Calculated properties

amorphous SiO2 with 4.1 F per nm², ligand transfer F* + Al(C2H5)3 → C2H5* + AlF(C2H5)2, which hands C2H5 to a top Si atom (originally bonded to 3 O and 1 F), 1.45 nm² cell | HSE06-D3(BJ)//r2SCAN+rVV10 (remark: r2SCAN+rVV10 missed its lab check on barriers; a higher saddle may lie on the way; one patch of a glass that a learned potential made; the surface is metastable, as it has a lower form) | forward activation barrier starting from the adsorbed reactant 0.96 eV | transition-state energy relative to the separated reactants 0.18 eV | reverse barrier height referenced to the adsorbed products 1.38 eV